Simulation summary

| compound | space group | case | method | remark | result |
|---|---|---|---|---|---|
| zinc-blende gallium arsenide | F-43m | silicon-nitrogen pair (Si_Ga–N_As), charge state -1, Cs symmetry | RPBE at r2SCAN's lattice | - | defect bond length d_Si-N from a single-k-point calculation in the 64-site supercell 1.736 Å |
| adsorbate-free Mo (110) facet | - | Si atom (in C2H6NSi; bonded to N, and to 3 Mo of the surface) of reacted SiH3(NMe2) (split into C2H6NSi (on Mo) and 3 × H (on Mo)), areal coverage of 0.89 per square nanometer | r2SCAN+rVV10 | other products may be lower | interatomic distance between bonded Si and N atoms 1.70 Å; min. Si-Mo bond length (to surface) 2.47 Å; maximum Si–Mo bond distance to the substrate 2.57 Å; Δz above the uppermost heavy atom of the adsorbate-free surface 1.8 Å |
| Si(100)(2×1) with 0.5 ML NH2 and 0.5 ML H paired on each dimer, with NH2 confined to one side of the row | - | surface Si atom (bonded to N and 2 Si, and to N of the adsorbate; 1.2 Å below the adsorbate-free surface's top heavy atom) beside reacted NF3 (split into N (on Si) and 3 × F (on Si)), areal coverage of 0.85 per square nanometer | r2SCAN+rVV10 | other products may be lower | interatomic distance between bonded Si and N atoms 1.71 Å; smallest bond length d(Si–Si) 2.40 Å; upper end of the Si–Si bond-length range 2.42 Å; d(Si–N_ads) 1.76 Å |
| β-silicon nitride | P6_3/m | titanium-silicon pair (Ti_Si–Si_N), charge state +2, Cs symmetry | HSE06 at r2SCAN's lattice | the ground state's spin is unsure | smallest bond length r(Si–N) at the defect centre 1.666 Å |
| w-aluminum nitride | - | silicon-gallium pair (Si_Al–Ga_Al), charge state -1, Cs symmetry | r2SCAN meta-GGA | - | shortest Si–N bond length at the defect (72-site supercell, single k-point) 1.692 Å; total spin moment m_spin 0 Bohr magnetons |